Simulation summary

With GGA-PBEsol, we obtain for Sn2Ga4Ca3 (C2/m, no. 12) a mean distance from the Sn site to its 3 nearest neighbours of 2.687 Å.
Calculations on Al3Ga2BAs6 (Cm, no. 8) (+2.4% biaxial strain in the (010) plane, other dimensions held) with r²SCAN yield a mean electron effective mass of 0.15 electron masses.
Calculations on a 2D slab of YTeCl with DFT-LDA yield a computed smallest direct gap of 1.974 eV.
Calculations on Mn3CeB2 (P6/mmm, no. 191) with GGA-PBEsol yield a volume of 11.4 Å³ per atom.
Calculations on AgPt7 (R-3m) (on the lattice of AgCu7) with r²SCAN yield a computed band gap of 0.00 eV.
Calculations on Ni6LuSe8 (Fm-3m, no. 225) (on the lattice of LuCu6Se8) with r2SCAN-L yield a density of states within about 0.4 eV of the Fermi level of 1.089 states/eV per atom.
Calculations on Al3N2As (I-4m2, no. 119) (+0.75% biaxial strain in the (001) plane) with TM yield a volume of 13.6 Å³ per atom.
Calculations on InSbSe2Te (P3m1, no. 156) with rev-vdW-DF2 yield a lowest optical phonon at the zone centre (negative if imaginary) of 38.43 cm⁻¹.